Computed values

La3LuSc2O9 [P3m1, no. 156] by PBEsol -> calculated bandgap 2.64 eV
K2TeI2Br2 [P42/mnm, no. 136] by r2SCAN -> calculated bandgap 1.78 eV
Mg2BiSbO6 [R-3] by MACE-MPA-0 (machine-learned potential) -> G_VRH 68.46 GPa, E_Hill 176.4 GPa, C11 252.6 GPa, C12 104.7 GPa, C13 84.20 GPa, C33 210.1 GPa
L12 Fe3Ge, (001) plane strained biaxially by +3%, remaining dimensions unchanged by PBEsol -> net magnetic moment μ 1.60 μB/atom [measured: unstrained Fe3Ge (cubic, Pm-3m): saturation moment per atom 1.65 μB]